DFT results

Ag2PbSeTe2 (Cmc2_1, orthorhombic) by BLYP → density of states within about 0.4 eV of the Fermi energy 0.584 states/eV per atom
CaPdRuSiGe (C222_1, orthorhombic) by r2SCAN → density of states within about 0.4 eV of the Fermi energy 0.377 states/eV per atom, highest zone-center phonon frequency of the computed cell 366.4 1/cm, alloy formation enthalpy from the I-4m2 parent compounds CaPdRuGe2 and CaPdRuSi2 -4.512 meV per atom
Ta3MoV2C6 (P4mm, tetragonal) by HSE06 → density of states within about 0.4 eV of the Fermi energy 0.352 states/eV per atom
Ni5AuSn6 (R-3, rhombohedral), 4 GPa by PBEsol → density of states within about 0.4 eV of the Fermi energy 0.458 states/eV per atom
Ge3Sn11 (R3m, rhombohedral) by r2SCAN → density of states within about 0.4 eV of the Fermi energy 0.085 states/eV per atom
TaTiVCu (Ama2, orthorhombic) by PBEsol → density of states within about 0.4 eV of the Fermi energy 1.059 states/eV per atom, highest zone-center phonon frequency of the computed cell 351.2 1/cm, alloy formation enthalpy from the P42/mmc parent compounds Ti2VCu and Ta2VCu -24.26 meV per atom
Ta4Nb3 (P6/mmm, hexagonal) by rSCAN → density of states within about 0.4 eV of the Fermi energy 0.911 states/eV per atom
In6AlN6Sb (R3m, rhombohedral) by HSE06 → density of states within about 0.4 eV of the Fermi energy 0.085 states/eV per atom
Ba2CaMgN8 (C2, monoclinic) by r2SCAN → density of states within about 0.4 eV of the Fermi energy 0.499 states/eV per atom, highest zone-center phonon frequency of the computed cell 1607 1/cm
Be2TeO (P-4m2) by SCAN+rVV10 → density of states within about 0.4 eV of the Fermi energy 0.123 states/eV per atom
Pt3Cu (P4/mmm) by AM05 → density of states within about 0.4 eV of the Fermi energy 1.245 states/eV per atom
ThCr2Si2-type GdIr2Si2, (001) plane strained biaxially by +2% by MGGAC → density of states within about 0.4 eV of the Fermi energy 0.299 states/eV per atom, largest atomic spin magnetic moment 6.885 Bohr magnetons
Nb2Cu (P4/nmm, tetragonal) by PBEsol → density of states within about 0.4 eV of the Fermi energy 0.764 states/eV per atom
La4Pt4MgCd (C2/m, monoclinic) by SG4 → density of states within about 0.4 eV of the Fermi energy 0.659 states/eV per atom, alloy formation enthalpy from the Immm parent compounds La2Pt2Mg and La2Pt2Cd -3.499 meV per atom
ScTi2Fe3 (P4/mmm, tetragonal) by PBEsol → density of states within about 0.4 eV of the Fermi energy 0.841 states/eV per atom
CaEu5Zn4Ga2 (I4/mmm, tetragonal) by PBEsol → density of states within about 0.4 eV of the Fermi energy 2.413 states/eV per atom, electron spin polarization in an energy window around E_F 75.16 %, Voigt–Reuss–Hill shear modulus 26.50 GPa, VRH Young's modulus 65.51 GPa, highest zone-center phonon frequency of the computed cell 167.6 1/cm, largest atomic spin magnetic moment 6.819 Bohr magnetons